DFT results

With HSE, we obtain for Be on Zr's site in monoclinic ZrO2 [P21/c] (charge -1, spin 1/2, about C1 symmetry, nucleus: Zr with 7 O at 2.05 to 2.21 Å, 2.2 Å from the atom with the most spin) (remark: this charge is never the stable one; the isotropic part is numerically unsure by about 3 MHz; the isotropic part lacks core polarization) a ⁹¹Zr isotropic hyperfine coupling constant of 13.7 MHz. With HSE, we obtain for a zinc dopant on a hafnium site (Zn_Hf) in HZO [No. 7] (polar orthorhombic phase, Hf and Zr in alternate (001) planes, charge -1, spin 1/2, about C1 symmetry, nucleus: Zr with 7 O at 2.01 to 2.28 Å, 2.28 Å from the atom with the most spin) (remark: this charge is never the stable one; the isotropic part is numerically unsure by about 3 MHz; the isotropic part lacks core polarization) a ⁹¹Zr isotropic hyperfine coupling constant of 8.91 MHz.